Computed values

Compound  Symmetry  Functional  Bulk modulus [GPa]
AlBa$_{2}$Ge$_{2}$  C2/m  r2SCAN meta-GGA  39
Co3Sn5Ge  C2/m  r2SCAN meta-GGA  86
SnCuEr  P6$_{3}$/mmc  r2SCAN meta-GGA  84
AlZnCa  C2/m  r2SCAN meta-GGA  53
Au$_{7}$Cu$_{2}$  P$\bar{3}$1m  r2SCAN meta-GGA  153
FeNbAs  F$\bar{4}$3m  r2SCAN meta-GGA  202
Al$_{2}$Au$_{8}$Mn  P$\bar{1}$  r2SCAN meta-GGA  128
Ga$_{2}$Co$_{7}$Y$_{3}$  R$\bar{3}$m  r2SCAN meta-GGA  119
SbAs$_{2}$  C2/m  r2SCAN+rVV10  40
BiAgY$_{4}$S$_{8}$  R3m  r2SCAN+rVV10  64
spinel MnLu$_{2}$S$_{4}$  -  r2SCAN meta-GGA  71
Ag6Si  P4/mmm  r2SCAN meta-GGA  97
LaAgSn  P63mc  r2SCAN meta-GGA  66
LaMg3Zn3  P63/m  r2SCAN meta-GGA  45
MnPt4Zn3  I4/mmm  r2SCAN meta-GGA  190
AuNiLa$_{2}$C  P4/mmm  r2SCAN meta-GGA  96